Computed values

crystal, symmetry, functional, result
Hg2USe2, C2/m, r²SCAN+rVV10, net spin moment 0.50 Bohr magnetons per atom
tetragonal SrPtAuGa2, No. 129, DFT (r2SCAN), E_form -0.80 eV per atom
orthorhombic HoCoC2, No. 38, DFT (r2SCAN), intraband plasma frequency 2.22 eV; root-mean-square Fermi velocity 2.52 ×10⁵ m/s; product of electrical resistivity ρ and carrier mean free path λ 27.2 ×10⁻¹⁶ Ω m²; min. plasma freq. 2.04 eV; largest principal value of ωp 2.46 eV; ρ0λ along the best axis 20.5 ×10⁻¹⁶ Ω m²
tetragonal BaRuIrB2, No. 119, DFT (r2SCAN), absorption cross section per unit volume of a small sphere in water from 400 to 700 nm 13 μm²/μm³; absorption cross section per unit volume of a small sphere in water from 700 to 1350 nm 8.0 μm²/μm³
KCu2TcCl8, P-1, r²SCAN+U+rVV10, 3p orbital population per K atom (occupied states) 6.0; occupied K 3p band center relative to the valence band maximum -12.49 eV; 3d orbital population per Cu atom (occupied states) 9.6; occupied Cu 3d band center relative to the valence band maximum -2.65 eV; 4d orbital population per Tc atom (occupied states) 5.1; occupied Tc 4d band center relative to the valence band maximum -3.31 eV
orthorhombic La5NiTe2, No. 55, r²SCAN+rVV10, Vzz at the Ni nucleus 11.6 ×10²¹ V/m²; quadrupole asymmetry parameter for nickel 0.16; size of the Ni NMR quadrupolar coupling CQ 45.4 MHz; position of the highest-frequency peak in the nickel NQR spectrum 22.8 MHz; Vzz at the Te nucleus 2.03 ×10²¹ V/m²; quadrupole asymmetry parameter for tellurium 0.32
CaLaCrVO6, Pc, hybrid DFT (HSE06), maximum magnitude of the atomic-sphere moment μ(Cr) 2.37 Bohr magnetons; maximum magnitude of the atomic-sphere moment μ(V) 0.78 Bohr magnetons
tetragonal LaPt2In2, No. 139, DFT (r2SCAN), La 5d contribution to N(EF) in states per eV per La atom 0.77; La 4f contribution to N(EF) in states per eV per La atom 0.13; Pt 5d contribution to N(EF) in states per eV per Pt atom 0.35; In 5s contribution to N(EF) in states per eV per In atom 0.081; In 5p contribution to N(EF) in states per eV per In atom 0.54
LaYS3, Pnma, DFT (r2SCAN), average Bader volume per La atom 20.3 Å³; average Bader volume per Y atom 14.6 Å³; average Bader volume per S atom 27.5 Å³
Ba2YScO5, Cmc21, DFT (r2SCAN), stiffness coefficient c11 169 GPa; stiffness coefficient c12 69.7 GPa; stiffness coefficient c13 34.6 GPa; stiffness coefficient c22 209 GPa; stiffness coefficient c23 81.7 GPa; stiffness coefficient c33 64.7 GPa
MnPdCuGa, F-43m, DFT (r2SCAN), average Bader volume per Mn atom 11.2 Å³; average Bader volume per Pd atom 17.9 Å³; average Bader volume per Cu atom 13.2 Å³; average Bader volume per Ga atom 13.4 Å³
tetragonal Ca2Ni4Ga3Sn, No. 115, DFT (r2SCAN), absorptive part of the interband relative permittivity at 0.5 eV 87; absorptive part of the interband relative permittivity at 0.75 eV 56; absorptive part of the interband relative permittivity at 1 eV 33; absorptive part of the interband relative permittivity at 1.25 eV 24; absorptive part of the interband relative permittivity at 1.5 eV 20; absorptive part of the interband relative permittivity at 2 eV 12